CdZn5O6 (Cm), under biaxial strain of -4.5% in the (010) plane, other dimensions fixed by CHGNet 0.3.0+D3(BJ) (machine-learned potential) -> strain energy Es 49.34 meV atom⁻¹, mean biaxial stress (tension positive) -14.71 GPa
CoZnO2 (Cm), under biaxial strain of -2% in the (001) plane by MACE-MPA-0 (machine-learned potential) -> strain energy Es 5.398 meV atom⁻¹, mean biaxial stress (tension positive) -3.519 GPa